We ran MACE-MPA-0 (machine-learned potential) on the cadmium zinc sulfide Cd2Zn5S7 (space group No. 160) and found that its wavenumber of the lowest-lying optical phonon at the Brillouin zone centre (negative if imaginary) is 27.61 cm-1.

We ran MACE-MPA-0 (machine-learned potential) on the barium lead zirconium oxide BaPb5ZrO8 (space group No. 71) and found that its wavenumber of the lowest-lying optical phonon at the Brillouin zone centre (negative if imaginary) is -216.5 cm-1.